First-principles data

With r2SCAN, we obtain for YbLuO₃ (No. 161) a net moment of 0.20 μB/atom.
Calculations on Zn(OH)F (P21) with r2SCAN yield a net moment of 0.00 μB/atom.
Calculations on CeNi₄Cd (No. 216) with r2SCAN (remark: the magnetic order is undecided) yield a net moment of 0.01 μB/atom.
Calculations on OsNF₂ (No. 9) with r2SCAN yield a net moment of 0.00 μB/atom.
With r2SCAN+U+rVV10, we obtain for CoI₆ (No. 88) a net moment of 0.00 μB/atom.
Calculations on Li2BaAs2 (P4/mmm) with HSEsol yield a net moment of 0.00 μB/atom.
With r2SCAN, we obtain for Ba₉Ni (No. 160) a net moment of 0.01 μB/atom.
Calculations on NaBaP (No. 216) with r2SCAN+rVV10 yield a net moment of 0.00 μB/atom.
Calculations on TlHg₂SbTe₄ (No. 166) with r2SCAN+rVV10 yield a net moment of 0.00 μB/atom.
With r2SCAN+rVV10, we obtain for LuGaI (No. 164) a net moment of 0.00 μB/atom.
Calculations on TmCuAu₆ (No. 225) with r2SCAN (remark: 4f moments left out) yield a net moment of 0.00 μB/atom.
With r2SCAN, we obtain for AcMgZn2 (Fm-3m) a net moment of 0.00 μB/atom.
With r2SCAN, we obtain for RbGa₃S₅ (No. 4) a net moment of 0.00 μB/atom.
With r2SCAN+U, we obtain for LaBi₃Fe₄O₁₂ (No. 146) a net moment of 0.00 μB/atom.
Calculations on lithium silicofluoride (Li₂SiF₆) (No. 84) with r2SCAN yield a net moment of 0.00 μB/atom.
Calculations on Li₅Sn (No. 71) with PBEsol yield a net moment of 0.00 μB/atom.
With r2SCAN+rVV10, we obtain for TiOSe (No. 59) a net moment of 0.00 μB/atom.
Calculations on Re₇B₃ (No. 186) with r2SCAN yield a net moment of 0.00 μB/atom.
With r2SCAN, we obtain for CaYTa2N4 (Pnnm) a net moment of 0.00 μB/atom.
Calculations on BaSr₃CaO₅ (No. 107) with r2SCAN+rVV10 yield a net moment of 0.00 μB/atom.
Calculations on WCr2Si6 (I4/mmm) with r2SCAN yield a net moment of 0.00 μB/atom.
Calculations on CuMg(OH)₂F₂ (No. 43) with r2SCAN+rVV10 yield a net moment of 0.00 μB/atom.
With r2SCAN+U+rVV10, we obtain for Rb₂CrMoCl₆ (No. 15) a net moment of 0.00 μB/atom.
Calculations on FePd₂Se₂ (No. 72) with r2SCAN yield a net moment of 0.00 μB/atom.